DFT results

Y4Au3Li (P4/mmm), -1.2% biaxial strain in the (001) plane
functional: HSE
calculated band gap: 0.0 eV